According to r2SCAN+rVV10, P4 Si1 Sn1 Zn2 (space group I-4, #82) has an elongation of the Wulff shape of 1.08, a flatness of the minimum-surface-energy crystal shape of 1, a fraction of the Wulff shape covered by the predominant {hkl} family of 34 %, a weighted surface energy of the Wulff shape of 1.09 J/m^2, an E_f of a 5 nm nanoparticle of -0.149 eV per atom and a degree of sphericity of the equilibrium crystal habit of 0.96.
According to r²SCAN, Ta3VO8 (space group Cm) has an elongation of the Wulff shape of 1.12, a flatness of the minimum-surface-energy crystal shape of 1.018, a fraction of the Wulff shape covered by the predominant {hkl} family of 32 %, a weighted surface energy of the Wulff shape of 1.02 J/m^2, an E_f of a 5 nm nanoparticle of -2.749 eV per atom and a degree of sphericity of the equilibrium crystal habit of 0.90.
According to r²SCAN, Nb2Te (space group P4/nmm) has an elongation of the Wulff shape of 1, a flatness of the minimum-surface-energy crystal shape of 11.35, a fraction of the Wulff shape covered by the predominant {hkl} family of 85 % and a degree of sphericity of the equilibrium crystal habit of 0.42.
At the r²SCAN level, Hf1 N5 Y4 (space group I4, #79) shows an elongation of the Wulff shape of 1, a flatness of the minimum-surface-energy crystal shape of 1.045, a weighted surface energy of the Wulff shape of 1.21 J/m^2, an E_f of a 5 nm nanoparticle of -1.811 eV per atom and a degree of sphericity of the equilibrium crystal habit of 0.81.
At the r²SCAN level, Al1 Co3 Mn2 (space group Cmmm, #65) shows an elongation of the Wulff shape of 1.009, a flatness of the minimum-surface-energy crystal shape of 1.03, a weighted surface energy of the Wulff shape of 2.43 J/m^2, an E_f of a 5 nm nanoparticle of -0.053 eV per atom and a degree of sphericity of the equilibrium crystal habit of 0.96.
According to r²SCAN, strontium yttrium tantalate (space group P21/c, #14) has an elongation of the Wulff shape of 1.01, a flatness of the minimum-surface-energy crystal shape of 1.016, a fraction of the Wulff shape covered by the predominant {hkl} family of 23 %, a weighted surface energy of the Wulff shape of 1.25 J/m^2, an E_f of a 5 nm nanoparticle of -3.329 eV per atom and a degree of sphericity of the equilibrium crystal habit of 0.94.
At the r2SCAN+rVV10 level, Ge1 Sc2 Se1 (space group R-3m, #166) shows an elongation of the Wulff shape of 1, a flatness of the minimum-surface-energy crystal shape of 1, a fraction of the Wulff shape covered by the predominant {hkl} family of 95 %, a weighted surface energy of the Wulff shape of 0.91 J/m^2, an E_f of a 5 nm nanoparticle of -1.273 eV per atom and a degree of sphericity of the equilibrium crystal habit of 0.82.
At the r²SCAN level, C1 Ta3 (space group Cmmm, #65) shows an elongation of the Wulff shape of 1.06, a flatness of the minimum-surface-energy crystal shape of 1.03, a fraction of the Wulff shape covered by the predominant {hkl} family of 20 %, a weighted surface energy of the Wulff shape of 2.946 J/m^2, an E_f of a 5 nm nanoparticle of -0.014 eV per atom and a degree of sphericity of the equilibrium crystal habit of 0.94.
According to r²SCAN, Hf2Ta2C3 (space group C2/m) has an elongation of the Wulff shape of 1.06, a flatness of the minimum-surface-energy crystal shape of 1.039, a fraction of the Wulff shape covered by the predominant {hkl} family of 63 %, a weighted surface energy of the Wulff shape of 2.25 J/m^2, an E_f of a 5 nm nanoparticle of -0.613 eV per atom and a degree of sphericity of the equilibrium crystal habit of 0.84.
At the r2SCAN+rVV10 level, In1 Sc1 Te2 (space group R-3m, #166) shows an elongation of the Wulff shape of 1, a flatness of the minimum-surface-energy crystal shape of 1.56, a fraction of the Wulff shape covered by the predominant {hkl} family of 41 %, a weighted surface energy of the Wulff shape of 0.394 J/m^2, an E_f of a 5 nm nanoparticle of -0.890 eV per atom and a degree of sphericity of the equilibrium crystal habit of 0.89.
At the r²SCAN level, lutetium dodecaboride (space group Fm-3m, #225) (remark: with most of the surface rearranged) shows an elongation of the Wulff shape of 1, a flatness of the minimum-surface-energy crystal shape of 1, a weighted surface energy of the Wulff shape of 2.72 J/m^2 and an E_f of a 5 nm nanoparticle of -0.088 eV per atom.
At the r2SCAN+rVV10 level, Ag2PS3 (space group P21/c) (remark: with most of the surface rearranged) shows an elongation of the Wulff shape of 1.083, a flatness of the minimum-surface-energy crystal shape of 1.01, a fraction of the Wulff shape covered by the predominant {hkl} family of 28 %, a weighted surface energy of the Wulff shape of 0.42 J/m^2, an E_f of a 5 nm nanoparticle of -0.187 eV per atom and a degree of sphericity of the equilibrium crystal habit of 0.92.
At the r²SCAN level, C1 Hf1 Ta1 (space group F-43m, #216) shows an elongation of the Wulff shape of 1, a flatness of the minimum-surface-energy crystal shape of 1, a fraction of the Wulff shape covered by the predominant {hkl} family of 75 %, a weighted surface energy of the Wulff shape of 2.129 J/m^2, an E_f of a 5 nm nanoparticle of -0.343 eV per atom and a degree of sphericity of the equilibrium crystal habit of 0.89.
At the r²SCAN level, Zr6O (space group P-31m) shows an elongation of the Wulff shape of 1, a flatness of the minimum-surface-energy crystal shape of 1.02, a fraction of the Wulff shape covered by the predominant {hkl} family of 30 %, a weighted surface energy of the Wulff shape of 1.79 J/m^2, an E_f of a 5 nm nanoparticle of -0.572 eV per atom and a degree of sphericity of the equilibrium crystal habit of 0.96.
At the r²SCAN level, HfNi3P2 (space group C2/m) shows an elongation of the Wulff shape of 1.01, a flatness of the minimum-surface-energy crystal shape of 1.11, a fraction of the Wulff shape covered by the predominant {hkl} family of 42 %, a weighted surface energy of the Wulff shape of 1.534 J/m^2, an E_f of a 5 nm nanoparticle of -0.696 eV per atom and a degree of sphericity of the equilibrium crystal habit of 0.92.
According to r²SCAN, Li8NbO6 (space group P-1) has an elongation of the Wulff shape of 1.18, a flatness of the minimum-surface-energy crystal shape of 1.6, a fraction of the Wulff shape covered by the predominant {hkl} family of 42 % and a weighted surface energy of the Wulff shape of 0.697 J/m^2.